Simulation summary

Within PBEsol on r²SCAN geometries, Mg interstitial in a-MoN (optimized from starting points in the largest free-volume pockets, avg. over sites) (remark: not checked against measurements; a learned potential made the glass; the glass settled further at some sites) is found to have a solution energy (against bulk Mg) of -1.02 eV.
A Li_Ga-Zr_Ga pair in β-gallium oxide (charge 0, spin 1/2, on the Ga site with 4 O at a mean 1.84 Å and the Ga site with 6 O at a mean 2.00 Å, about C1 symmetry, nucleus: Ga with 4 O at 1.83 to 1.86 Å, 3.28 Å from the atom with the most spin) was studied in DFT-HSE06, where its net spin on the atom (in its Voronoi cell) equals -0.002 electrons, its net s spin on the atom (in its PAW sphere) equals -0.001 electrons, its net p spin on the atom (in its PAW sphere) equals -0.002 electrons and its net d spin on the atom (in its PAW sphere) equals 0.001 electrons.
Within DD-r²SCAN, the point defect V_Sr in antiferrodistortive strontium titanate (μ_tot(q = -1) = 1 μB, μ_tot(q = -2) = 0 μB) (remark: one charge is never the lowest (negative U); depends on the cell's size; may include a distortion of the host itself; from an extrapolated curve; such barriers missed their lab check, and real ones can be far lower) is found to have a Marcus capture barrier (electron capture at charge -1) of 0.69 eV, a classical capture barrier from the configuration-coordinate curves (hole capture at charge -2) of 0.11 eV and a Marcus capture barrier (hole capture at charge -2) of 0.11 eV.
the saddle point for the gas-phase Rh(CH₂CHCH₂)(CO)₂ + GeH₄ → RhH(CO)₂ + GeH₃CH₂CHCH₂ ligand-exchange reaction (S = 0 pathway, step 2 of 2) was studied in ωB97X-D3(BJ), where its Rh-C distance (bond that the reaction breaks) equals 2.21 Å, its Rh-C Mayer bond order (bond that the reaction breaks) equals 1.09, its Ge-H distance (bond that the reaction breaks) equals 3.07 Å, its Ge-H Mayer bond order (bond that the reaction breaks) equals 0.00, its Rh-H distance (bond that the reaction forms) equals 1.59 Å and its Rh-H Mayer bond order (bond that the reaction forms) equals 0.80.
The band of the scissor of NH2 bonded to Hf (2 modes per cell) at the reacting site after the step N-H* + N-Hf(NH2)3* → (N)2Hf(NH2)2* + NH3 (earlier: HfCl4 binds at N-H and loses Cl as HCl, then NH3 replaces the grafted group's Cl with NH2, releasing HCl (three times)) on (NH₂ + H)/AlN(101̄0) at full coverage (one NH₂ atop each surface Al, one H atop each surface N) (0.9 nm² per periodic cell) was studied in r²SCAN+rVV10 (remark: the product may have lower forms), where its harmonic wavenumber (intensity-weighted mean) equals 1526 cm-1 and its harmonic wavenumber with D in place of H equals 1133 cm-1.
Within LAK on r²SCAN geometries, a Zn atom (bonded to 4 O; 3.67 Å from the defect) at an O vacancy (charge +2; the missing O was bonded to 1 Ga and 3 Zn; nearest metals Ga at 2.1 Å, Zn at 2.2 Å, Zn at 2.3 Å, Zn at 2.4 Å and Zn at 3.7 Å) in amorphous Ga-Zn oxide (Ga:Zn = 1:1) (remark: such values missed their lab check; a learned potential made the glass) is found to have a quadrupole coupling C_Q of ⁶⁷Zn of 33.1 MHz.
Within DFT-HSE06, an In vacancy near the interface of In₀.₅Ga₀.₅As strained in-plane to the InP(001) lattice (8.1 Å from the interface 1 plane, in In₀.₅Ga₀.₅As, coordinated to 4 As) (remark: one site in one model; the defect moves or rebonds away from this site) is found to have a net spin moment (charge state +3) of 0.00 μB and a shortest distance across the vacancy, As-As (charge state +3) of 2.48 Å.
F on O's site next to Zn on Al's site in α-Al2O3 (R-3c) (charge -1, spin 1/2, about C1 symmetry, nucleus: O with 3 Al at 1.81 to 1.90 Å and 1 Zn at 1.93 Å, 1.93 Å from the atom with the most spin) was studied in PBEsol on HSE06 geometries (remark: this charge is never the stable one), where its isotropic ¹⁷O hyperfine coupling a equals -71.6 MHz, its axial ¹⁷O hyperfine coupling b (A∥ = a + 2b) equals -6.32 MHz, its quadrupole coupling eQVzz/h of ¹⁷O equals 1.83 MHz and its net spin on the atom (in its Voronoi cell) equals 0.047 electrons.